Calculated properties

DFT-HSE06 predicts that Mn(Ti) in gamma-CuTi-type TiAg (1/16 substitution) (remark: doubtful: the cells may be in different spin or electronic states, so their differences needn't come from the stated change) has a density of states within about 0.4 eV of the Fermi level of 0.342 states/eV per atom.
DFT-r2SCAN predicts that the (11-20) surface of Rb4KH5 [R-3m] (4.1 Å film) has an ionization energy of 3.49 eV.
DFT-r2SCAN gives W(Fe) (site 2 of 4) in Fe13Ge3 [Pm-3m] (1/26 substitution) a substitution energy of 0.87 eV.
DFT-r2SCAN predicts that a (101) slab of CeRuAsO [P4/nmm] (d_slab = 10.8 Å) (remark: doubtful: it includes the strain energy of another functional's geometry) has a surface energy of 1.39 J/m².